DFT results

Rb2TiSe3 (No. 63) by r2SCAN+rVV10 => ε(0) 11.8
Ni4H5 (No. 166) by PBEsol, Reuss's bound at 300 K => Reuss-averaged bulk modulus at 300 K (PBEsol) 178 GPa
RbNa2CuCl4 (No. 63), element: Cu by PBEsol, harmonic => minimum PBEsol ω_opt at Γ (< 0 if imaginary) -26 1/cm, GGA-PBEsol frequency of the top Gamma-point phonon excluding the LO shift 258 1/cm, PBEsol-calculated frequency of the lowest-lying cell-doubling phonon (negative for an unstable mode) -5 1/cm, PBEsol frequency of the most unstable phonon mode (negative, or 0 if no mode is unstable) -26 1/cm, maximum lattice vibrational frequency at the PBEsol level 261 1/cm
half-Heusler ZrIrSb by r2SCAN meta-GGA => ε(0) 21.1
Hg3Nb2O2F8 (No. 1) by r2SCAN+rVV10 => heat of formation -2.55 eV/atom
Rb2Y2W3O13 (C2/c), gap: HSE06, wavelength: 589, thickness: 500 by r2SCAN meta-GGA => calculated Kane energy at the minimum direct band gap 0.01 eV
YCl2 (No. 12) by r2SCAN+D4 (remark: the magnetic order is undecided) => highest magnetic moment on any atom 0.16 μB, magnetization 0.03 T, Fermi-level spin polarization magnitude 41 %, FM stabilisation energy against the most favourable competing order 0.2 meV per magnetic atom
MgBr2 (Fd-3m) by r2SCAN+rVV10 => calculated energy gap 5.19 eV; vs experimental value: MgBr2 (P-3m1): band gap = 8.2 eV
B2O3 (No. 63) by r2SCAN meta-GGA => crystallographic density Dx 2.32 g/cm^3, E_coh per atom 6.69 eV/atom; vs experimental value: B2O3 (amorphous): density = 1812 kg/m³ (298 K); B2O3 (phase not stated): cohesive energy = 3145.7 kJ/mol, or 6.5206 eV per atom (298 K, standard enthalpy of atomisation)
InSbBr6 (C2) by r2SCAN meta-GGA => effective mass of electrons 1.26 m0
ZrCu3Si2 (No. 129) by r2SCAN meta-GGA => heat of formation -0.34 eV/atom
Rb3V5O14 (No. 157) by r2SCAN, of the electrons alone => Δn 0.499, index of refraction (n) 2.042
LiMg2In (No. 59) by DFT (PBE) => heat of formation -0.17 eV/atom
Zn4TeBr6 (F-43m) by r2SCAN meta-GGA => heat of formation -0.95 eV/atom
CsSrAu4 (No. 191) by r2SCAN meta-GGA => line resistivity at 8 nm linewidth and 300 K (square cross-section, r2SCAN) 28.6 μΩ-cm
CsKNb2O6 (No. 160) by r2SCAN meta-GGA => cell volume per atom 14.1 Å³/atom
hexagonal PtPb by r2SCAN with the coupling to phonons => γ (r2SCAN) 4.00 mJ/(mol K²)
CaPdBi (F-43m) by DFT (PBE) => heat of formation -0.71 eV/atom
Zr4B2SbTe (No. 187) by r2SCAN+rVV10 => heat of formation -0.87 eV/atom
BaHI (No. 129) by r2SCAN+rVV10 => pressure coefficient of the mean refractive index 25.44 10⁻³ per GPa, max. stress optical coefficient (SOC) 9.67 per TPa, maximum acousto-optic figure of merit M2 for longitudinal waves 34.1 10⁻¹⁵ s³/kg, max. Brillouin FOM (n⁷p²/ρv) 339.8 10⁻⁹ m² s/kg
CaMgHg2 (No. 225) by r2SCAN meta-GGA => heat of formation -0.46 eV/atom
LiZnAl2 (No. 123) by r2SCAN with the coupling to phonons => γ (r2SCAN) 3.63 mJ/(mol K²)
Na2AlBS4 (No. 5) by r2SCAN+rVV10 => energy relative to the most stable decomposition products 45 meV per atom
RhBO3 (No. 167) by r2SCAN meta-GGA => ε_inf 6.91, lowest Γ-point optical vibrational wavenumber 271 1/cm, frequency of the highest optical mode at the Γ point (LO–TO splitting included) 1330 1/cm, mean polar phonon frequency 549 1/cm
MgHf2N3 (P-3m1), wavelength: 633, thickness: 10 by DFT (PBEsol) => b* color value (+ yellow, − blue) -8, CIE 1976 a,b chroma 16, total solar absorptance of a smooth, flat surface 55 %, visible light transmission (VLT) at 10 nm film thickness 61 %, width of the spectral range with hyperbolic behavior 0.81 eV, absolute reflectance anisotropy between polarizations at 633 nm 35 points
Ba2SrSn2O7 (No. 139) by r2SCAN meta-GGA => heat of formation -2.54 eV/atom
Ag3Ga (No. 59) by anisotropic Eliashberg theory in r2SCAN => Tc within anisotropic Migdal-Eliashberg theory at the r2SCAN level 0.7 K
antifluorite Mg2C by r2SCAN meta-GGA => cell volume per atom 13.3 Å³/atom
WSeBr4 (I4) by r2SCAN+D4 with independent particles and r2SCAN+D4's gap, where absorption reaches 1 per μm (remark: by direct transitions alone, 0.08 eV above the indirect gap) => optical absorption edge taken at α = 1 μm⁻¹ 1.55 eV
BaPd2Bi2 (P4/nmm) by r2SCAN, from the Fermi surface => mean plasma energy ħω_p 3.82 eV
La4MgO6Te (P4/mmm) by r2SCAN meta-GGA => crystallographic density Dx 6.22 g/cm^3, energy relative to the most stable decomposition products 81 meV per atom, E_coh per atom 6.39 eV/atom
LiSrBiSe3 (Imm2) by r2SCAN+rVV10 => calculated energy gap 1.09 eV